* a-SiO₂ with 4.1 surface OH sites per nm², band of the Hf-Cl stretch of Cl bonded to Hf (one mode per cell) at the reacting site before the step (O)2HfCl2* + H2O → (O)2HfCl(OH)* + HCl (earlier: HfCl4 binds at O-H and loses Cl as HCl, then the grafted group loses Cl as HCl to another O-H), 1.5 nm² supercell: DFT-PBEsol (remark: one small patch, and a learned potential made the glass) bond length averaged over the stretching bonds 2.305 Å